LDA run on HfO₂ (polar orthorhombic Pca2₁) doped with Sc on 6.25% of the cation sublattice and charge-balanced by vacancies on 1.56% of O sites, clamped to the polar phase's (111) plane at +3% biaxial strain, in its own lowest orientation, one quasi-random Hf30Sc2O63 cell (remark: not checked against measurements) finished: energy above the polar Pca2_1 film = 0.0 meV per formula unit
r2SCAN+rVV10 run on polar orthorhombic HfO₂ with Sn substituting for 6.25% of the cations, clamped to the polar phase's (111) plane at -2% biaxial strain, in its own lowest orientation, one quasi-random Hf30Sn2O64 cell (remark: not checked against measurements) finished: energy above the polar Pca2_1 film = -0.5 meV per formula unit
r2SCAN run on non-polar Pbcn phase of HfO₂ with 3.12% of the cations replaced by Be and 1.56% of the O sites vacant for charge compensation, clamped to the polar phase's (001) plane at 0% biaxial strain, in its own lowest orientation, one quasi-random Hf31BeO63 cell (remark: not checked against measurements) finished: energy above the polar Pca2_1 film = 43.7 meV per formula unit
HSE06 on r2SCAN+rVV10 geometries run on tetragonal (P42/nmc) Hf0.5Zr0.5O2, clamped to the polar phase's (011) plane at -3% biaxial strain, in its own lowest orientation, one quasi-random Hf16Zr16O64 cell (remark: the same calculation in r2SCAN+rVV10 missed its lab check; the tetragonal cell is distorted, and is tetragonal only on average) finished: energy above the polar Pca2_1 film = -73.8 meV per formula unit
r2SCAN+rVV10 run on tetragonal P42/nmc Hf₀.₅Zr₀.₅O₂ with Gd substituting 6.25% of the cation sites and charge-compensating vacancies on 1.56% of the O sites, clamped to the polar phase's (001) plane at +2% biaxial strain, in its own lowest orientation, one quasi-random Hf15Zr15Gd2O63 cell (remark: this method missed its lab check; the tetragonal cell is distorted, and is tetragonal only on average) finished: energy above the polar Pca2_1 film = -21.1 meV per formula unit
HSE06 on r2SCAN+rVV10 geometries run on monoclinic (P21/c) HfO2 with La on 6.25% of the cation sites and Ta on 6.25% of the cation sites, clamped to the polar phase's (001) plane at +2% biaxial strain, in its own lowest orientation, one quasi-random Hf28La2Ta2O64 cell (remark: not checked against measurements) finished: energy above the polar Pca2_1 film = -76.6 meV per formula unit
PBEsol run on monoclinic (P21/c) ZrO2 with Gd on 12.5% of the cation sites and compensating vacancies on 3.12% of the O sites, clamped to the polar phase's (001) plane at 0% biaxial strain, in its own lowest orientation, one quasi-random Zr28Gd4O62 cell (remark: not checked against measurements; a more distorted form of the stress-free polar phase is lower) finished: energy above the polar Pca2_1 film = -32.3 meV per formula unit
PBEsol run on baddeleyite-type (P21/c) ZrO₂ with 1.56% of O sites left empty and no charge compensation of the vacancies, clamped to the polar phase's (001) plane at -2% biaxial strain, in its own lowest orientation, Zr32O63 cell (remark: not checked against measurements) finished: energy above the polar Pca2_1 film = -36.4 meV per formula unit
LDA run on In:ZrO₂ in the antipolar Pbca phase, 6.25 cation% In, with compensating V_O on 1.56% of O sites, clamped to the polar phase's (111) plane at -2% biaxial strain, in its own lowest orientation, one quasi-random Zr30In2O63 cell (remark: not checked against measurements) finished: energy above the polar Pca2_1 film = -14.1 meV per formula unit
PBEsol run on Lu:ZrO₂ in the antipolar Pbca phase, 6.25 cation% Lu, with compensating V_O on 1.56% of O sites, clamped to the polar phase's (111) plane at 0% biaxial strain, in its own lowest orientation, one quasi-random Zr30Lu2O63 cell (remark: not checked against measurements) finished: energy above the polar Pca2_1 film = -7.4 meV per formula unit
r2SCAN run on polar orthorhombic (Pca21) ZrO2 with Sc on 12.5% of the cation sites and compensating vacancies on 3.12% of the O sites, clamped to the polar phase's (001) plane at -2% biaxial strain, in its own lowest orientation, one quasi-random Zr28Sc4O62 cell (remark: not checked against measurements; the polar phase is strongly distorted) finished: energy above the polar Pca2_1 film = -23.5 meV per formula unit
PBEsol run on Hf₀.₅Zr₀.₅O₂ (polar orthorhombic Pca2₁) doped with Mg on 6.25% of the cation sublattice and charge-balanced by vacancies on 3.12% of O sites, clamped to the polar phase's (001) plane at -2% biaxial strain, in its own lowest orientation, one quasi-random Hf15Zr15Mg2O62 cell (remark: not checked against measurements) finished: energy above the polar Pca2_1 film = -24.5 meV per formula unit